DFT results

crystal	system	functional	remark	¹⁷O quadrupolar coupling constant C_Q [MHz]	quadrupolar asymmetry
a-InGaZnO4 (cooling rate 3 K/ps)	O atom (bonded to 2 In, 1 Ga and 1 Zn; 3.49 Å from the defect) at an O vacancy (charge 0; the missing O was bonded to 1 Ga and 3 Zn; nearest metals Ga at 1.6 Å, Zn at 1.8 Å, Zn at 1.8 Å, Zn at 3.1 Å and Ga at 3.4 Å)	r2SCAN	such values missed their lab check; a learned potential made the glass; the sign means little, as η is near 1	2.27	0.90